derived from a search for surface states (r2SCAN+rVV10) gives UPbBa2O6 (Fm-3m, No. 225) a share of the crystal's semilocal gap that the face keeps of 84 %.